[ωB97X-D3(BJ)] transition state for the gas-phase ligand-exchange reaction BBr3 + TiCl4 → BBr2Cl + TiBrCl3, S = 0 pathway, step 1 of 2: magnitude of the imaginary frequency = 176 cm-1, total Hirshfeld charge on the first reactant's atoms = 0.01 e